| compound | case | functional | remark | result |
|---|---|---|---|---|
| N out-diffusion at the Ti(0001) surface | 1.9 N atoms/nm², from its most stable site 2.15 to 4.3 Å deep to that up to 2.15 Å deep | BEEF-vdW + harmonic transition-state theory on rescaled rev-vdW-DF2 geometries and vibrations | the same calculation in rev-vdW-DF2 missed its lab check; magnetic, but relaxed without spin | log10 of the rate constant in s⁻¹ (200 °C) -9.5; log10 of the rate constant in s⁻¹ (300 °C) -5.5; log10 of the rate constant in s⁻¹ (400 °C) -2.8 |
| inward migration of atomic nitrogen at the (100) surface of molybdenum | the most weakly bound atom of an adsorbed layer of 10.1 N atoms/nm² (8 per cell), with the others left on the surface, from its most stable site up to 2.15 Å deep to that 2.15 to 4.3 Å deep | RPBE + harmonic transition-state theory on rescaled rev-vdW-DF2 geometries and vibrations | not checked against measurements | log10 of the rate constant in s⁻¹ (200 °C) -5.3; log10 of the rate constant in s⁻¹ (300 °C) -2.2; log10 of the rate constant in s⁻¹ (400 °C) 0.1 |
| inward transport of atomic chlorine at the Al3Ta (110) facet terminated by aluminum | 1.4 Cl atoms/nm², from its most stable site on the surface to that 2.15 to 5 Å deep | RPBE + harmonic transition-state theory on rescaled rev-vdW-DF2 geometries and vibrations | not checked against measurements; rough, as the saddle is mainly a motion of other atoms; the saddle leads to a state with a displaced host atom | log10 of the rate constant in s⁻¹ (200 °C) -64.3; log10 of the rate constant in s⁻¹ (300 °C) -51.0; log10 of the rate constant in s⁻¹ (400 °C) -41.7 |
| inward diffusion of O on Si/Ti-terminated TiSi2 (C54) (131) | axes a < b < c, the most weakly bound atom of an adsorbed layer of 5.4 O atoms/nm² (4 per cell), with the others left on the surface, from its most stable site up to 2.15 Å deep to that 2.15 to 4.3 Å deep | RPBE + harmonic transition-state theory on rescaled rev-vdW-DF2 geometries and vibrations | not checked against measurements; metastable, as a structure with another adatom moved lies lower | log10 of the rate constant in s⁻¹ (200 °C) 2.9; log10 of the rate constant in s⁻¹ (300 °C) 4.6; log10 of the rate constant in s⁻¹ (400 °C) 5.8 |
| amorphous-phase Ta3N5 | reaction Ta-N + HBr → Ta-Br + H-N of one molecule with one Ta-N bond, at one 2.12 Å bond picked as typical, with the attacked Ta bonded to 6 N, and the leaving N to 4 Ta at angles of 88°, 99° and 171° to the bond | transition-state theory on r2SCAN+rVV10 | not checked against measurements; a learned potential made the glass; other bonds change too; may be several orders of magnitude too high; the search is unsure in glasses with a metal; leaves out any barrier to the bond's final parting; no tunnelling or back reaction | log10 of the rate constant in s⁻¹ (once the molecule is beside the bond, 25 °C) 9.3; log10 of the rate per bond in s⁻¹ (in equilibrium with the gas at 1 bar, 25 °C) -66.2 |
| inward transport of S at the Si-terminated RhSi(011) surface (MnP structure type) | axes b < a < c, 1.3 S atoms/nm², from its most stable site on the surface to that up to 2.15 Å deep | BEEF-vdW + harmonic transition-state theory on rescaled rev-vdW-DF2 geometries and vibrations | not checked against measurements; rough, as the saddle is mainly a motion of other atoms; the saddle leads to a state with a displaced host atom | log10 of the rate constant in s⁻¹ (200 °C) -29.5; log10 of the rate constant in s⁻¹ (300 °C) -22.2; log10 of the rate constant in s⁻¹ (400 °C) -17.1 |
| p-OSG (SiCOH) with 2 CH3 per 3 Si (cell composition Si27C18O45H54) | reaction Si-CH3 + HBr → Si-Br + CH4 of one molecule with one Si-CH3 bond, at one 1.84 Å bond picked for a low transition state, with the attacked Si bonded to 3 O and 1 C, and the leaving C to 3 H and 1 Si at angles of 111°, 111° and 112° to the bond | transition-state theory on r2SCAN+rVV10 | not checked against measurements; the glass is a bond-switching model; may be several orders of magnitude too high; no tunnelling or back reaction | log10 of the rate constant in s⁻¹ (once the molecule is beside the bond, 25 °C) -16.5; log10 of the rate per bond in s⁻¹ (in equilibrium with the gas at 1 bar, 25 °C) -17.1 |
| amorphous Na2Si2O5 | reaction Na-O + H2 → Na-H + H-O of one molecule with one Na-O bond, at one 2.23 Å bond picked as typical, with the attacked Na bonded to 5 O, and the leaving O to 1 Si and 3 Na at angles of 97°, 97° and 134° to the bond | transition-state theory on r2SCAN+rVV10 | not checked against measurements; a learned potential made the glass; other bonds change too; may be several orders of magnitude too high; the search is unsure in glasses with a metal; the attacked bond doesn't fully break; no tunnelling or back reaction | log10 of the rate constant in s⁻¹ (once the molecule is beside the bond, 25 °C) -20.8; log10 of the rate per bond in s⁻¹ (in equilibrium with the gas at 1 bar, 25 °C) -25.1 |